DFT results

Formula  Case  Functional  Remark  Bader charge on Hf in the ground state [e]
fluorinated monoclinic HfO2(-111), with 18.3 F per nm²  surface Hf atom (bonded to 3 O and 4 F, and to F of the adsorbate; 2.2 Å below the adsorbate-free surface's top heavy atom) beside intact adsorbed hexafluorobutadiene, coverage 0.76 per nm²  r2SCAN on r2SCAN+rVV10 geometries  the surface is metastable, as it has a lower form  2.71